Computed values

## Hf2WMo2C5 [R-3m, no. 166]
DFT (PBE) results
density of electronic states g(E) within roughly 0.2 eV on either side of the Fermi level: 0.414 states/eV per atom

## FeCo2Si [Fm-3m, no. 225]
WC results
remark: doubtful
density of electronic states g(E) within roughly 0.2 eV on either side of the Fermi level: 0.907 states/eV per atom
spin polarization P close to the Fermi level: -58.54 %

## WVSi2 [Pmm2, no. 25], +3.6% isotropic strain within the (010) plane
PBEsol+SOC results
density of electronic states g(E) within roughly 0.2 eV on either side of the Fermi level: 0.631 states/eV per atom
average Fermi velocity: 3.319 10⁵ m/s

## Hf3Ti2N5 [R-3m, no. 166]
DFT (PBE) results
density of electronic states g(E) within roughly 0.2 eV on either side of the Fermi level: 0.400 states/eV per atom

## ZrMoN2 [P-3m1, no. 164], +1% isotropic strain within the (11-20) plane
DFT (PBE) results
density of electronic states g(E) within roughly 0.2 eV on either side of the Fermi level: 0.329 states/eV per atom
E_strained − E_unstrained: 3.842 meV per atom
mean biaxial stress (tension positive): 5.910 GPa

## HfVNbN3 [Imm2]
DFT (PBE) results
density of electronic states g(E) within roughly 0.2 eV on either side of the Fermi level: 0.430 states/eV per atom

## WTiP2Cl2 [P-6m2, no. 187]
DFT-LDA results
density of electronic states g(E) within roughly 0.2 eV on either side of the Fermi level: 0.787 states/eV per atom

## Au2AgSn2 [P3m1, no. 156]
DFT (r2SCAN) results
density of electronic states g(E) within roughly 0.2 eV on either side of the Fermi level: 0.337 states/eV per atom

## ferrous sulfide (FeS), nanosheet
DFT-LDA results
density of electronic states g(E) within roughly 0.2 eV on either side of the Fermi level: 0.472 states/eV per atom

## PbSnSe2Te, nanosheet
DFT (r2SCAN) results
remark: doubtful: the average over energy may be far from the value at the Fermi level itself, and can even change the other way
density of electronic states g(E) within roughly 0.2 eV on either side of the Fermi level: 0.436 states/eV per atom

## In3NiSn [Cm, no. 8]
DFT (PBE) results
density of electronic states g(E) within roughly 0.2 eV on either side of the Fermi level: 0.518 states/eV per atom

## γ′-Cu3Al, -1% isotropic strain within the (001) plane
DFT-LDA results
density of electronic states g(E) within roughly 0.2 eV on either side of the Fermi level: 0.311 states/eV per atom

## NiCu3 [R-3m]
DFT (PBEsol) results
density of electronic states g(E) within roughly 0.2 eV on either side of the Fermi level: 0.509 states/eV per atom
average Fermi velocity: 5.480 10⁵ m/s

## nickel (Ni)
DFT-LDA results
density of electronic states g(E) within roughly 0.2 eV on either side of the Fermi level: 1.620 states/eV per atom
average Fermi velocity: 2.913 10⁵ m/s
spin polarization P close to the Fermi level: -80.08 %
maximum spin magnetic moment on a single atom: 0.618 μ_B
observed: ordered moment 0.6 μB (fcc, for Ni, 0 K, neutron diffraction)

## Nb4AsP3 [C2, no. 5], +1.6% isotropic strain within the (001) plane
DFT (r2SCAN) results
density of electronic states g(E) within roughly 0.2 eV on either side of the Fermi level: 0.125 states/eV per atom
E_strained − E_unstrained: 10.20 meV per atom
mean biaxial stress (tension positive): 6.292 GPa

## Ni2GeSi [Pmc21, no. 26], +3% isotropic strain within the (001) plane
DFT (PBEsol) results
density of electronic states g(E) within roughly 0.2 eV on either side of the Fermi level: 0.325 states/eV per atom

## RuIr [R-3m, no. 166], in the RuNi lattice
DFT-LDA results
density of electronic states g(E) within roughly 0.2 eV on either side of the Fermi level: 0.732 states/eV per atom
average Fermi velocity: 8.405 10⁵ m/s

## CoPtNi2Si4 [Pm, no. 6]
DFT-LDA results
density of electronic states g(E) within roughly 0.2 eV on either side of the Fermi level: 0.268 states/eV per atom

## Hf6AlBSb [P-6, no. 174]
DFT-LDA results
density of electronic states g(E) within roughly 0.2 eV on either side of the Fermi level: 0.493 states/eV per atom

## Si4CGe3 [Amm2, no. 38]
DFT (PBE) results
density of electronic states g(E) within roughly 0.2 eV on either side of the Fermi level: 0.103 states/eV per atom

## tantalum(IV) telluride (TaTe2) [P63/mmc, no. 194]
DFT (r2SCAN) results
density of electronic states g(E) within roughly 0.2 eV on either side of the Fermi level: 0.870 states/eV per atom

## Cu2In3 [C2/m, no. 12]
PBEsol+D3(BJ) results
density of electronic states g(E) within roughly 0.2 eV on either side of the Fermi level: 0.358 states/eV per atom

## InAg4Cd2Sn [R-3m, no. 166]
DFT (PBE) results
density of electronic states g(E) within roughly 0.2 eV on either side of the Fermi level: 0.297 states/eV per atom

## WMo2 [P-3m1, no. 164], +3% [0001] uniaxial strain, lateral dimensions fixed
LDA (VWN) results
density of electronic states g(E) within roughly 0.2 eV on either side of the Fermi level: 0.582 states/eV per atom
average Fermi velocity: 7.324 10⁵ m/s